Computed values

formula; space group; system; functional; remark; result
yttrium gallium aluminum nitride YGaAlN3; Imm2; biaxially strained by +0.8% in the (001) plane; PBEsol; -; "maximum distance from Y to its first-shell neighbors 2.334 Å; strain perpendicular to the (001) plane -0.384 %"
YScGaN3; Imm2; -1.5% biaxial strain in the (001) plane; PBEsol; -; "maximum distance from Y to its first-shell neighbors 2.378 Å; strain perpendicular to the (001) plane 0.909 %"
M'-O4TaY; -; uniaxially strained by +1% along [001]; PBEsol; -; "maximum distance from Y to its first-shell neighbors 2.484 Å; mean ε_trans -0.308 %"
yttrium scandium aluminum nitride YScAlN3; Imm2; uniaxially strained by +1.2% along [001]; PBEsol; -; "maximum distance from Y to its first-shell neighbors 2.378 Å; mean ε_trans -0.258 %"
Lu-Y-Zr-Ta compound LuYZrTa; Pmm2; biaxially strained by -2.25% in the (001) plane; r2SCAN; -; "maximum distance from Y to its first-shell neighbors 3.518 Å; strain perpendicular to the (001) plane 2.283 %"
YSc3AlN5; Imm2; -1.2% biaxial strain in the (010) plane; r2SCAN; -; "maximum distance from Y to its first-shell neighbors 2.354 Å; strain perpendicular to the (010) plane 0.774 %"
YInSc5N7; Cm; -2% biaxial strain in the (001) plane; PBEsol; -; "maximum distance from Y to its first-shell neighbors 2.369 Å; strain perpendicular to the (001) plane 1.281 %"
Y2Ga2AlInN6; P1; -0.75% uniaxial strain along [001]; LDA; -; "maximum distance from Y to its first-shell neighbors 2.319 Å; mean ε_trans 0.289 %"
yttrium scandium nitride YSc5N6; Pmmm; biaxially strained by +0.8% in the (001) plane; r2SCAN; -; "maximum distance from Y to its first-shell neighbors 2.371 Å; strain perpendicular to the (001) plane -0.349 %"
yttrium scandium indium nitride YScInN3; Imm2; -; PBEsol; -; maximum distance from Y to its first-shell neighbors 2.373 Å
YCrO3; Pnma; -1.5% biaxial strain in the (001) plane; PBE; not the ground state; "maximum distance from Y to its first-shell neighbors 2.646 Å; strain perpendicular to the (001) plane 1.392 %"
lanthanum yttrium scandium oxide LaYSc2O6; Cm; uniaxially strained by +0.75% along [100]; r2SCAN; -; "maximum distance from Y to its first-shell neighbors 2.439 Å; mean ε_trans -0.146 %"
YInN2; Cm; +1.2% biaxial strain in the (010) plane; PBEsol; -; "maximum distance from Y to its first-shell neighbors 2.475 Å; strain perpendicular to the (010) plane -0.695 %"
yttrium nickel iodide Y6NiI10; P-1; uniaxially strained by -0.75% along [001]; PBEsol; -; "maximum distance from Y to its first-shell neighbors 2.645 Å; mean ε_trans 0.111 %"
AsClO4Y4; P2/m; uniaxially strained by -0.5% along [010]; r2SCAN; -; "maximum distance from Y to its first-shell neighbors 2.345 Å; mean ε_trans 0.141 %"
Y-123 (Ba2Cu3O7Y); -; uniaxially strained by +3% along [100]; r2SCAN; -; "maximum distance from Y to its first-shell neighbors 2.407 Å; mean ε_trans -0.984 %"
GeN3O2Y3; Fmm2; -; r2SCAN; -; maximum distance from Y to its first-shell neighbors 2.774 Å
YAlTaNbO8; P2; -1% uniaxial strain along [010]; PBE; -; "maximum distance from Y to its first-shell neighbors 2.317 Å; mean ε_trans 0.277 %"
Y3TaO7; Cmcm; +1% biaxial strain in the (001) plane; PBE; -; "maximum distance from Y to its first-shell neighbors 2.661 Å; strain perpendicular to the (001) plane -0.672 %"
YGaSc2Al2N6; C2; at 4 GPa; PBE; -; "maximum distance from Y to its first-shell neighbors 2.344 Å; relative volume change -2.322 %"
K-Y-Ag compound KYAg8; C2/m; biaxially strained by -4.5% in the (001) plane; PBE; -; "maximum distance from Y to its first-shell neighbors 3.987 Å; strain perpendicular to the (001) plane 9.585 %"
lanthanum yttrium oxide La3YO6; Pm; biaxially strained by -1% in the (001) plane; r2SCAN; -; "maximum distance from Y to its first-shell neighbors 2.247 Å; strain perpendicular to the (001) plane 1.260 %"
yttrium scandium nitride YSc7N8; P2/m; biaxially strained by -1.5% in the (001) plane; PBEsol; -; "maximum distance from Y to its first-shell neighbors 2.314 Å; strain perpendicular to the (001) plane 0.703 %"
YSc2In2N5; Cm; +2% biaxial strain in the (001) plane; PBEsol; -; "maximum distance from Y to its first-shell neighbors 2.415 Å; strain perpendicular to the (001) plane -1.446 %"